{"compound": "one Ir atom on free-standing pristine monolayer 1H-WSe2", "method": "r²SCAN+rVV10", "remark": "this method missed its lab check", "binding energy at the global-minimum site with respect to the free atom, positive if bound [eV]": 2.70, "energy at the penetration transition state, referenced to the free atom [eV]": -1.20, "energy of the Ir atom at its global minimum site, bulk Ir as reference [eV]": 4.88, "energy of the penetration transition state referenced to bulk Ir [eV]": 6.38}
{"compound": "free-standing defect-free H-phase MoS2 monolayer with one Al adatom, at 6% biaxial tensile strain", "method": "HSE06+rVV10 on r²SCAN+rVV10 geometries", "remark": "the same calculation in r2SCAN+rVV10 missed its lab check", "binding energy at the global-minimum site with respect to the free atom, positive if bound [eV]": 2.75, "energy at the penetration transition state, referenced to the free atom [eV]": -1.89}